bare copper(111), reaction [C2H3O2]* + MoCl5 → Cl* + [C2H3O2]MoCl4* at a full inhibitor layer of acetic acid (bound by AcOH → C2H3O2* + ½ H2; 6.7 per nm²), lateral cell area: 1.48 nm² by optB88-vdW//r²SCAN+rVV10 (remark: not checked against measurements) => reaction energy (from the separated reactants to the adsorbed products) -0.77 eV
K adatom on free-standing single-layer hexagonal BN with a four-atom vacancy (one N plus its three nearest neighbours) and 6 O-substituted rim atoms by r²SCAN+rVV10 (remark: not checked against measurements; leaving the opening costs more) => barrier to pass through the sheet from where it lands 0.17 eV
alpha-aluminum oxide, interstitial rhodium (Rh<sub>i</sub>), μ<sub>tot</sub>(q = +1) = 2 μB, μ<sub>tot</sub>(q = 0) = 1 μB by DFT-HSE06 (remark: such energies were too low in their lab check) => vertical emission energy if radiative (electron capture at charge +1) 0.56 eV, vertical photoionization energy (electron release from charge 0) 4.78 eV, vertical emission energy if radiative (hole capture at charge 0) 3.34 eV, vertical photoionization energy (hole release from charge +1) 7.56 eV
pristine RuAl(110), surface Ru atom (bonded to 6 Al and 4 Ru, and to F of the adsorbate; level with the adsorbate-free surface's top heavy atom) beside reacted ClF3 (split into Cl (on Al and Ru), F (on Al and Ru) and 2 × F (on Al)), surface coverage 1.00 nm⁻² by PBEsol ΔSCF on r²SCAN+rVV10 geometries (remark: its lab check passed, but had no case like this; other products may be lower) => core-level Ru 3d5/2 binding-energy shift (relative to the substrate's own line) -0.17 eV